DFT results

r2SCAN+rVV10 gives Y4BiPTe2 (P2/m) an absorption of a small sphere in water (400 to 700 nm) of 12 μm²/μm³ and an absorption of a small sphere in water (700 to 1350 nm) of 12 μm²/μm³.

DFT-r2SCAN gives P4 S1 Se3 Y8 (R-3m, rhombohedral) an absorption of a small sphere in water (400 to 700 nm) of 9.3 μm²/μm³ and an absorption of a small sphere in water (700 to 1350 nm) of 26 μm²/μm³.

DFT-r2SCAN predicts that Au6 Ga3 La2 (R-3c, rhombohedral) has an absorption of a small sphere in water (400 to 700 nm) of 17 μm²/μm³ and an absorption of a small sphere in water (700 to 1350 nm) of 5.0 μm²/μm³.

DFT-r2SCAN predicts that Au2 Y1 Zr1 (Amm2, orthorhombic) has an absorption of a small sphere in water (400 to 700 nm) of 23 μm²/μm³ and an absorption of a small sphere in water (700 to 1350 nm) of 5.6 μm²/μm³.

DFT-r2SCAN predicts that Heusler Co2MnSi has an absorption of a small sphere in water (400 to 700 nm) of 6.7 μm²/μm³ and an absorption of a small sphere in water (700 to 1350 nm) of 9.8 μm²/μm³.

r2SCAN+rVV10 predicts that Bi1 Sb2 Sc3 (Immm, orthorhombic) has an absorption of a small sphere in water (400 to 700 nm) of 12 μm²/μm³ and an absorption of a small sphere in water (700 to 1350 nm) of 4.2 μm²/μm³.

DFT-r2SCAN predicts that Ag5 Mg6 Sn1 (Immm, orthorhombic) has an absorption of a small sphere in water (400 to 700 nm) of 10 μm²/μm³ and an absorption of a small sphere in water (700 to 1350 nm) of 2.8 μm²/μm³.

DFT-r2SCAN gives C4 Sc1 Ta2 Ti1 (P2/m, monoclinic) an absorption of a small sphere in water (400 to 700 nm) of 11 μm²/μm³ and an absorption of a small sphere in water (700 to 1350 nm) of 10 μm²/μm³.